crystal & case & method & remark & reaction energy per molecule relative to the uncoated surface and gas-phase molecules (negative = favorable) [eV] \\
\hline
clean iridium (111) surface & ordered monolayer of the sulfonic acid C8H18O3S (R-SO3H → RSO3* + ½ H2, R = octyl), molecular coverage 4.49 nm⁻², 2 per periodic cell & BEEF-vdW on rev-vdW-DF2 geometries & not checked against measurements; a thicker slab probably binds a little more strongly & -0.99 \\